Q: What does r²SCAN on HSE06 geometries give for Sc substituting for Hf in monoclinic hafnium dioxide (charge 0, spin 1/2, about C1 symmetry, nucleus: O with 3 Hf at 2.04 to 2.19 Å, 2.7 Å from the atom with the most spin) (remark: a lower, rearranged state exists; the sign means little, as η is near 1)?
A: The electric quadrupole interaction constant eQV_zz/h of O-17 is -1.57 MHz.